Formula & System & Theory & Remark & Result \\
\hline
isolated neutral Y–Te atom pair & zero of energy at infinitely separated atoms, lowest electronic state obtained & scalar-relativistic MP2 & not checked against measurements & interaction energy ΔE$_{int}$ at 1.6 Å 25.81 eV; interaction energy ΔE$_{int}$ at 1.8 Å 10.32 eV; interaction energy ΔE$_{int}$ at 2 Å 2.015 eV; interaction energy ΔE$_{int}$ at 2.2 Å -1.994 eV; interaction energy ΔE$_{int}$ at 2.4 Å -3.675 eV \\
Ti-substituted Pca2₁ Hf$_{0.5}$Zr$_{0.5}$O$_{2}$, 6.25% of cation sites & ε = -1% (biaxial), (001) film, Hf$_{15}$Zr$_{15}$Ti$_{2}$O$_{64}$ SQS supercell, uniform P reversal along the tetragonal-mediated path & GGA-PBEsol & the same calculation in r2SCAN+rVV10 missed its lab check; real films switch at far lower fields & intrinsic coercive field from the maximum slope of the switching path, forward 13.4 MV/cm; ideal coercive field from the steepest point of the switching energy profile, backward 23.8 MV/cm \\